{"compound": "IGZO", "space_group": "R3m, No. 160", "system": "gold replacing zinc, ordered cell, defect charge +1", "method": "r²SCAN", "Au self-force constant along the softest principal axis [eV/Å²]": 8.1, "on-site force constant of Au along the intermediate principal axis [eV/Å²]": 30.8, "on-site force constant of Au along the stiffest direction [eV/Å²]": 33.6}